DFT results

According to HSE06, neutral In on the Te site in In2Te (space group No. 164) (54-site supercell, μ_In at the In-rich limit) (remark: doubtful: it includes the strain energy of another functional's geometry) has an energy of formation of 0.58 eV.
According to PBEsol, a Sr2CuGe2O7(100) slab (space group No. 113) (thickness t = 8.3 Å) has a highest spin moment of any atom of 0.499 μ_B.